Within DD-PBE0, oxygen interstitial (O_i) in low-density amorphous InGaZnO4, density 5.53 g/cc (at a site where it rests at charge 0 as a peroxide ion, with O bonded to Zn at 2.05 Å, Zn at 2.05 Å, Zn at 2.35 Å, and O bonded to Zn at 2.14 Å, In at 2.20 Å, In at 2.26 Å) (remark: a learned potential made the glass; not checked against measurements, and a related check on crystals missed; a single hole may be bound too weakly; one site in one model) is found to have an effective correlation energy U of -0.41 eV.